Calculated properties

| compound | symmetry | case | functional | r2SCAN BTE mode-averaged phonon linewidth normalized by frequency at 600 K [%] |
|---|---|---|---|---|
| α-cristobalite SiO2 | P41212 | temperature: 600 | Boltzmann equation in r2SCAN | 11.70 |